- C12H8Br2CoN4 (P-1): r2SCAN+rVV10 shifted to the HSE06 gap refractive index at 589 nm for light polarized at 8° to a 1.65, index of refraction at 589 nm for light polarized almost perpendicular to the ac-plane 1.93, n(589 nm) nearly ⊥ ab 1.97
- Lu-Cu-Sn compound LuCuSn (P6₃/mmc, #194), 119Sn Mössbauer spectrum: r²SCAN δ_IS (Sn, rel. to CaSnO₃ or SnO₂) 1.61 mm/s, Mössbauer quadrupole splitting of tin -0.42 mm/s, Sn-site V_zz 5.03 ×10²¹ V/m², electric field gradient asymmetry η at the tin nucleus 0.00